Computed values

Compound	Space group	Case	Method	Result
Mg4Sr3ON4	R-3m	-	HSE06	calculated band-gap energy 3.10 eV
(10-11)-oriented hexagonal neodymium hydroxide surface	-	-	r²SCAN	γ_surf 0.52 J/m^2
Ti21Ge11	Amm2	neutral vacancy on the Ti sublattice (V_Ti), at the Ti-rich extreme	r²SCAN	E_form 1.12 eV
FeAl	P4/mmm	elements: metals	r²SCAN	formation energy E_f of the most favorable swap defect between two different elements 1.08 eV
(10-12)-oriented NiAs-type barium oxide surface	-	-	r2SCAN+rVV10	γ_surf 0.82 J/m^2
PtPdSi2	Pmn21	-	r²SCAN	atomic volume 14.9 A^3/atom
(010)-oriented TiTh2N3 surface	Immm	-	r²SCAN	γ_surf 1.68 J/m^2
W2In6TeO18	P321	neutral vacancy on the O sublattice (V_O)	r²SCAN	total magnetic moment difference (cell with one vacancy minus perfect cell) 0.00 μB